β-Si₃N₄(0001) with surface group densities of 6.0 nm⁻² for OH and 6.0 nm⁻² for NH, etch step (*N)2Si(OH)2 + H2O(g) → (*N)Si(OH)3 + *NH (H2O breaking the Si-N back bond; once the site has reacted with 1 H2O; the site also has a dative bond to *NH2), 1.50 nm² surface cell | rev-vdW-DF2//r²SCAN+rVV10 (remark: r2SCAN+rVV10 missed its lab check on barriers; a higher saddle may lie on the way; includes the relief of any strain from the step before; the surface is metastable, as it has a lower form) | activation energy Ea with respect to the adsorbed reactant state 1.21 eV | energy of the transition state with respect to the infinitely separated reactants 0.48 eV
chlorinated α-Al₂O₃ (0001) surface with 5.1 terminal Cl and 5.1 bridging OH per nm², reaction O-H* + TiCl4 → O-TiCl3* + HCl (first ligand exchange), 1.37 nm² supercell | rev-vdW-DF2//r²SCAN+rVV10 (remark: r2SCAN+rVV10 missed its lab check on barriers) | reaction barrier with respect to the adsorbed initial state 1.93 eV | barrier height measured from the separated reactants 1.69 eV | reverse energy barrier starting from an intermediate 0.27 eV | overall Ea (max. rise from any state to a later state, incl. desorption) 1.93 eV
amorphous SiO₂ with an areal OH density of 4.1 groups/nm², reaction O-H* + O-Sb(OEt)2* → (O)2Sb(OEt)* + EtOH (later ligand exchange; following O-H* + Sb(OEt)3 → O-Sb(OEt)2* + EtOH; the grafted Sb is bonded to one O of the surface), 1.45 nm² surface cell | HSE06-D3(BJ)//r²SCAN+rVV10 (remark: r2SCAN+rVV10 missed its lab check on barriers; one patch of a glass that a learned potential made) | forward activation energy 0.74 eV | reverse activation energy from the adsorbed products 0.08 eV | effective energy barrier including the desorption step (largest climb from any state to any later state) 0.80 eV
clean GaAs(110) surface, etch step *AsH2 + *AsH → *As + AsH3(g) (AsH3 forming from AsH2 and a neighbouring AsH; once the site has reacted with 3 HBr), 1.35 nm² surface cell | rev-vdW-DF2//r²SCAN+rVV10 (remark: not checked against measurements; the initial surface may have a lower form) | reaction barrier height 0.52 eV
Si(001)-(2×1):H surface, apart from the reacting sites, reaction SiF4(g) → SiF3* + F* (dissociative adsorption) at neighbouring atoms of two dimers in one row (bare Si and bare Si), 2.36 nm² surface cell | ωB97M-V//r²SCAN+rVV10 (remark: r2SCAN+rVV10 missed its lab check on barriers) | energy barrier measured from the adsorbed state 0.22 eV | ETS − E(separated reactants) -0.04 eV | Ea,rev 2.34 eV | effective energy barrier (largest climb from any state to any later state on the path) 0.22 eV
H-terminated Ge(110) except at the reaction site, reaction F* + H* → HF(g) (recombinative desorption) at two bonded surface atoms (Ge-F and Ge-H), 1.36 nm² surface cell | HSE06-D3(BJ)//r²SCAN+rVV10 with a CCSD(T) cluster correction (remark: r2SCAN+rVV10 missed its lab check on barriers) | forward activation energy 2.31 eV | reverse activation energy from the adsorbed products 0.89 eV
fluorinated bixbyite In₂O₃(111) surface with 3.4 bridging F/nm², etch step *InF + *O + HF(g) + HF(g) → *InF-F + *O-H + HF(g) (HF splitting its H-F bond over InF and O, with a second HF as the proton's relay), at a site with one In that starts bonded to O at 2.15, O at 2.16, O at 2.20, O at 2.25, O at 2.27 and F at 2.28 Å, 1.78 nm² cell | r²SCAN+rVV10 (remark: not checked against measurements; a barrierless path may exist; a higher saddle may lie on the way; a lower path may exist; no saddle was found) | Ea from the start of the path 0.98 eV
bare W(110), reaction NMe2* + H* → HNMe2 (ligand's removal by adsorbed hydrogen; following HNMe2 → NMe2* + H*), 1.13 nm² cell | RPBE//r²SCAN+rVV10 (remark: not checked against measurements) | forward activation energy 1.39 eV | effective energy barrier including the desorption step (largest climb from any state to any later state) 1.39 eV